Simulation summary

Rh$_{2}$BaSiS$_{6}$ [C2] by r²SCAN => total magnetic moment per atom 0.00 Bohr magnetons per atom